Simulation summary

crystal	symmetry	system	method	result
InGa3Al2N6	Cm	-	DFT-PBEsol	frequency of the lowest Γ-point optical mode (negative values denote imaginary frequencies) 95.86 cm⁻¹; one-third of the trace of the high-frequency dielectric tensor 5.849; directionally averaged long-wavelength refractive index 2.418
TlGaMgSe2Te2	No. 5	+4.5% shear strain between [001] and [010]	DFT-r2SCAN	frequency of the lowest Γ-point optical mode (negative values denote imaginary frequencies) 50.46 cm⁻¹
Hf2TaN	Cmmm	-	MACE-MPA-0 (machine-learned potential)	frequency of the lowest Γ-point optical mode (negative values denote imaginary frequencies) 55.51 cm⁻¹
Ca4OS3	No. 31	+3.6% shear strain between [100] and [010]	DFT-r2SCAN	frequency of the lowest Γ-point optical mode (negative values denote imaginary frequencies) 44.13 cm⁻¹
Ba2BN2H	R-3m	-	PET-MAD-S 1.6 (machine-learned potential)	frequency of the lowest Γ-point optical mode (negative values denote imaginary frequencies) 37.27 cm⁻¹
PdSrF6	No. 225	+3% biaxial strain in the (001) plane	DFT-HSE06	frequency of the lowest Γ-point optical mode (negative values denote imaginary frequencies) 27.52 cm⁻¹
SnIn2ZnAs4	No. 121	-	DFT-r2SCAN	frequency of the lowest Γ-point optical mode (negative values denote imaginary frequencies) 58.98 cm⁻¹; orientation-averaged phonon thermal conductivity at 300 K 16.62 W/m·K; lattice thermal conductivity perpendicular to the c axis at 300 K 16.42 W/m·K; κL,c(300 K) 17.02 W/m·K; average κL at 300 K (isotopically pure) 16.81 W/m·K
GaAlIn2Te4	No. 121	-	DFT-HSE06	frequency of the lowest Γ-point optical mode (negative values denote imaginary frequencies) -26.13 cm⁻¹
PtSe	No. 160	-	DFT-HSE06	frequency of the lowest Γ-point optical mode (negative values denote imaginary frequencies) 80.96 cm⁻¹
GaIn3PAs3	No. 38	-	DFT (LDA)	frequency of the lowest Γ-point optical mode (negative values denote imaginary frequencies) 38.67 cm⁻¹
Ag2CuZr	No. 119	-	DFT-PBEsol	frequency of the lowest Γ-point optical mode (negative values denote imaginary frequencies) 122.1 cm⁻¹
CuV5	No. 65	-	PET-MAD-S 1.6 (machine-learned potential)	frequency of the lowest Γ-point optical mode (negative values denote imaginary frequencies) 128.9 cm⁻¹
cubic FeBaO3	No. 221	at 1.5 GPa	DFT-r2SCAN	frequency of the lowest Γ-point optical mode (negative values denote imaginary frequencies) 95.67 cm⁻¹
TaNaN2	No. 166	-	PET-OMAD-S (machine-learned potential)	frequency of the lowest Γ-point optical mode (negative values denote imaginary frequencies) -79.52 cm⁻¹
AlInCu2Se3S	No. 1	-	DFT-PBEsol	frequency of the lowest Γ-point optical mode (negative values denote imaginary frequencies) 59.75 cm⁻¹
ScBr2I	No. 63	-	DFT-PBEsol	frequency of the lowest Γ-point optical mode (negative values denote imaginary frequencies) 23.99 cm⁻¹; one-third of the trace of the high-frequency dielectric tensor 4.934; directionally averaged long-wavelength refractive index 2.221